DFT results

Formula; Space group; System; Method; Work function [eV]
SrSnP; P4/nmm; (100) surface, 6.5 Å film; DFT (PBEsol); 3.33